* amorphous In-Ga oxide (In:Ga = 1:2), O atom (bonded to 2 In and 1 Ga; 2.52 Å from the defect) at an O vacancy with two H 3.5 and 4.1 Å away (charge 0; as two H on metals; the missing O was bonded to 1 In and 2 Ga; the metals nearest to the vacant site are Ga at 2.0 Å, In at 2.0 Å, Ga at 2.3 Å, In at 3.0 Å and In at 3.5 Å): DFT (r2SCAN) (remark: not checked against measurements; a learned potential made the glass; with the core hole its sign may differ) initial-state O 1s core-level shift (CLS) from the mean O binding energy in the defect-free film -0.17 eV, O 1s binding energy shift without final-state effects, relative to the same atom in the absence of the defect -0.03 eV
* amorphous Ga-Zn oxide (Ga:Zn = 1:2), O atom (bonded to 1 Ga and 2 Zn; 3.40 Å from the defect) at interstitial H (charge +1; as a hydroxyl; nearest metals Ga at 2.5 Å, Zn at 2.5 Å, Zn at 2.8 Å, Ga at 3.0 Å and Zn at 3.3 Å): DFT (r2SCAN) (remark: not checked against measurements; a learned potential made the glass; includes a lasting rearrangement of the glass; without the cell's charged background, about 0.2 eV higher per unit of positive charge; with the core hole its sign may differ) initial-state O 1s core-level shift (CLS) from the mean O binding energy in the defect-free film -0.40 eV, O 1s binding energy shift without final-state effects, relative to the same atom in the absence of the defect 0.17 eV
* amorphous indium gallium zinc oxide with an atomic ratio of In:Ga:Zn = 5:1:6, O atom (bonded to 2 In and 2 Zn; 2.99 Å from the defect) at an O vacancy (charge 0; the missing O was bonded to 3 In and 1 Zn; nearest metals Zn at 1.6 Å, In at 2.1 Å, In at 2.3 Å, In at 2.8 Å and In at 2.9 Å): DFT (r2SCAN) (remark: not checked against measurements; a learned potential made the glass; with the core hole its sign may differ) initial-state O 1s core-level shift (CLS) from the mean O binding energy in the defect-free film -0.33 eV, O 1s binding energy shift without final-state effects, relative to the same atom in the absence of the defect -0.18 eV
* amorphous In-Ga mixed oxide with a molar In-to-Ga ratio of 1:5, O atom (bonded to 3 Ga; 3.16 Å from the defect) at an O vacancy (charge 0; the missing O was bonded to 3 Ga; nearest metals Ga at 1.4 Å, Ga at 1.8 Å, Ga at 2.2 Å, Ga at 3.4 Å and Ga at 3.4 Å): DFT (r2SCAN) (remark: not checked against measurements; a learned potential made the glass; with the core hole its sign may differ) initial-state O 1s core-level shift (CLS) from the mean O binding energy in the defect-free film -0.34 eV, O 1s binding energy shift without final-state effects, relative to the same atom in the absence of the defect -0.02 eV
* amorphous In-Zn mixed oxide with a molar In-to-Zn ratio of 2:1, O atom (bonded to 4 In; 2.56 Å from the defect) at an O vacancy holding two H (charge +2; as one H on metal and a hydroxyl; the missing O was bonded to 4 In; nearest metals In at 1.9 Å, In at 2.0 Å, In at 2.4 Å, In at 2.6 Å and In at 3.3 Å): DFT (r2SCAN) (remark: not checked against measurements; a learned potential made the glass; includes a lasting rearrangement of the glass; without the cell's charged background, about 0.2 eV higher per unit of positive charge; with the core hole its sign may differ) initial-state O 1s core-level shift (CLS) from the mean O binding energy in the defect-free film -0.11 eV, O 1s binding energy shift without final-state effects, relative to the same atom in the absence of the defect 0.37 eV